Computed values

r2SCAN+rVV10 gives AgAuGa₂Te₄ (I4̄, no. 82) (temperature: 300) a c-axis κ_lat at room temperature from first-principles Boltzmann transport (r²SCAN) of 0.50 W/m-K.
r2SCAN gives barium aluminum tantalate (Fm3̄m, no. 225) (temperature: 300) a c-axis κ_lat at room temperature from first-principles Boltzmann transport (r²SCAN) of 8.77 W/m-K.
r2SCAN gives BaLa₄Si₃O₁₃ (P6₃, no. 173) (temperature: 300) a c-axis κ_lat at room temperature from first-principles Boltzmann transport (r²SCAN) of 1.29 W/m-K.
r2SCAN gives MgBeSiO4 (Pnma) (temperature: 300) a c-axis κ_lat at room temperature from first-principles Boltzmann transport (r²SCAN) of 27.01 W/m-K.
r2SCAN gives ordered Ge₀.₅Si₀.₅O₂ (I4̄, no. 82) (temperature: 300) a c-axis κ_lat at room temperature from first-principles Boltzmann transport (r²SCAN) of 8.95 W/m-K.
r2SCAN+rVV10 gives TaW₂ReS₈ (Pmmn, no. 59) (temperature: 300) a c-axis κ_lat at room temperature from first-principles Boltzmann transport (r²SCAN) of 109.35 W/m-K and a κL enhancement of the isotopically pure crystal over natural abundance at room temperature in r2SCAN with van der Waals interactions of 12.6 %.
r2SCAN+rVV10 gives MgBe₄S₅ (I4̄, no. 82) (temperature: 300) a c-axis κ_lat at room temperature from first-principles Boltzmann transport (r²SCAN) of 33.89 W/m-K.
r2SCAN gives Y₄O₄S₃ (Amm2, no. 38) (temperature: 300) a c-axis κ_lat at room temperature from first-principles Boltzmann transport (r²SCAN) of 3.83 W/m-K.
r2SCAN+rVV10 gives Se₂S (C2, no. 5) (temperature: 300) a c-axis κ_lat at room temperature from first-principles Boltzmann transport (r²SCAN) of 3.81 W/m-K.
r2SCAN gives BaGa₄Te₇ (Pmn2₁, no. 31) (temperature: 300) a c-axis κ_lat at room temperature from first-principles Boltzmann transport (r²SCAN) of 0.65 W/m-K.
r2SCAN predicts that AlSiCN (Pmn2₁, no. 31) (temperature: 300, grain: 20) has a c-axis κ_lat at room temperature from first-principles Boltzmann transport (r²SCAN) of 235.01 W/m-K.
r2SCAN predicts that BeSiP₂ (Pca2₁, no. 29) (temperature: 300) has a c-axis κ_lat at room temperature from first-principles Boltzmann transport (r²SCAN) of 82.02 W/m-K.
r2SCAN+rVV10 predicts that barium digermanide (Pnma, no. 62) (temperature: 300) has a c-axis κ_lat at room temperature from first-principles Boltzmann transport (r²SCAN) of 1.16 W/m-K.
r2SCAN+rVV10 gives beta-bismuth monoiodide (C2/m, no. 12) (temperature: 300) a c-axis κ_lat at room temperature from first-principles Boltzmann transport (r²SCAN) of 0.39 W/m-K.
r2SCAN+rVV10 predicts that zinc-blende ZnS (F-43m) (temperature: 300) has a c-axis κ_lat at room temperature from first-principles Boltzmann transport (r²SCAN) of 38.32 W/m-K. When it is measured, the thermal conductivity is 27 W/(m K) (cubic, single crystal, undoped).
r2SCAN predicts that NaLa₂Ga₃GeAs₄O₂ (P2₁/m, no. 11) (temperature: 300) has a c-axis κ_lat at room temperature from first-principles Boltzmann transport (r²SCAN) of 1.33 W/m-K.
r2SCAN+rVV10 predicts that magnesium telluride (R3̄m, no. 166) (temperature: 300) has a c-axis κ_lat at room temperature from first-principles Boltzmann transport (r²SCAN) of 2.52 W/m-K.
r2SCAN+rVV10 predicts that ZnGa₄P₄S (R3m, no. 160) (temperature: 300) has a c-axis κ_lat at room temperature from first-principles Boltzmann transport (r²SCAN) of 34.81 W/m-K.
r2SCAN+rVV10 gives ZnBeSe₂ (P4̄m2, no. 115) (temperature: 300) a c-axis κ_lat at room temperature from first-principles Boltzmann transport (r²SCAN) of 19.07 W/m-K.
r2SCAN+rVV10 gives Be₄PoTe₃ (P4̄3m, no. 215) (temperature: 300) a c-axis κ_lat at room temperature from first-principles Boltzmann transport (r²SCAN) of 41.70 W/m-K.
r2SCAN+rVV10 gives W5MoTe12 (P-62m) (temperature: 300) a c-axis κ_lat at room temperature from first-principles Boltzmann transport (r²SCAN) of 2.12 W/m-K.
r2SCAN predicts that barium indium tantalate (Fm3̄m, no. 225) (temperature: 300) has a c-axis κ_lat at room temperature from first-principles Boltzmann transport (r²SCAN) of 6.91 W/m-K.
r2SCAN predicts that rhombohedral LaAlO3 (R-3c) (temperature: 300) has a c-axis κ_lat at room temperature from first-principles Boltzmann transport (r²SCAN) of 11.53 W/m-K. Experiment gives it a thermal conductivity of 0.32 W/(cm K) (single crystal, substrate at superconducting YBCO bolometer operating temperature).
r2SCAN predicts that MgGeP2 (I-42d) (temperature: 300) has a c-axis κ_lat at room temperature from first-principles Boltzmann transport (r²SCAN) of 25.80 W/m-K and a relative increase in r²SCAN κ_lat at room temperature on removing phonon-isotope scattering of 5.6 %.
r2SCAN gives Ba₂GeP₄ (I4̄2d, no. 122) (temperature: 300) a c-axis κ_lat at room temperature from first-principles Boltzmann transport (r²SCAN) of 1.44 W/m-K.
r2SCAN+rVV10 predicts that aluminum antimonide (temperature: 300) has a c-axis κ_lat at room temperature from first-principles Boltzmann transport (r²SCAN) of 56.38 W/m-K. In experiments on it, the thermal conductivity is 0.57 W/(cm K) (300 K, lattice part).
r2SCAN+rVV10 gives lead hexaselenohypodiphosphate (R3̄, no. 148) (temperature: 300) a c-axis κ_lat at room temperature from first-principles Boltzmann transport (r²SCAN) of 0.45 W/m-K.
r2SCAN predicts that chalcopyrite magnesium silicon arsenide (temperature: 300) has a c-axis κ_lat at room temperature from first-principles Boltzmann transport (r²SCAN) of 21.43 W/m-K.
r2SCAN gives double perovskite barium magnesium tungstate (temperature: 300) a c-axis κ_lat at room temperature from first-principles Boltzmann transport (r²SCAN) of 7.36 W/m-K.
r2SCAN gives ordered Cd₀.₅Zn₀.₅I₂ (P4̄3n, no. 218) (temperature: 300) a c-axis κ_lat at room temperature from first-principles Boltzmann transport (r²SCAN) of 0.20 W/m-K.
r2SCAN predicts that ordered BeTe₀.₅Se₀.₅ (I4̄2d, no. 122) (temperature: 300) has a c-axis κ_lat at room temperature from first-principles Boltzmann transport (r²SCAN) of 43.59 W/m-K and a relative increase in r²SCAN κ_lat at room temperature on removing phonon-isotope scattering of 54.9 %.
r2SCAN+rVV10 gives CsBa2GaTe4 (Pnma) (temperature: 300) a c-axis κ_lat at room temperature from first-principles Boltzmann transport (r²SCAN) of 0.28 W/m-K.